Simulation summary

CoCu₅S₈ [R-3m, no. 166] / DFT-LDA (remark: doubtful: it includes the strain energy of another functional's geometry) / energy of formation: -0.29 eV per atom
cubic BaSnO₃, neutral tin vacancy (VSn), relative to the pure elements, supercell of 40 atoms / MACE-MPA-0 (machine-learned potential) / defect formation energy: 9.22 eV